Simulation summary

## FeCo8 (space group I4/mmm), +1% uniaxial strain along [110]
r2SCAN meta-GGA results
electronic density of states near the Fermi level (within about 0.2 eV): 0.675 states/eV per atom
spin polarization near EF: -62.43 %
maximum local spin moment: 2.874 μB

## rhombohedral Fe2Co2Pd3 (space group #160), +0.8% biaxial strain in the (0001) plane
HSE06 hybrid DFT results
electronic density of states near the Fermi level (within about 0.2 eV): 0.396 states/eV per atom
spin polarization near EF: -42.40 %
maximum local spin moment: 3.386 μB